DFT results

- TiSi2 in Fddd, Ru migration by the vacancy mechanism, on Ti's site, paired with a vacancy of Ti, axes a < b < c, rich limits set by the pure elements or spontaneous vacancies, ignoring other compounds: PBEsol on r2SCAN geometries (remark: the same calculation in r2SCAN missed its lab check; an upper bound; diffusion in real samples may be far faster) activation energy for diffusion including vacancy formation in the titanium-rich limit 8.05 eV, activation energy for diffusion including vacancy formation in the silicon-rich limit 6.04 eV
- nickel monoaluminide (NiAl) in Pm-3m, vacancy-mediated migration of Pt, on Al's site, paired with a vacancy of Al, rich limits set by the pure elements or spontaneous vacancies, ignoring other compounds: RPBE on r2SCAN geometries (remark: the same calculation in r2SCAN missed its lab check; an upper bound; diffusion in real samples may be far faster) activation energy for diffusion including vacancy formation in the nickel-rich limit 2.49 eV, activation energy for diffusion including vacancy formation in the aluminum-rich limit 3.53 eV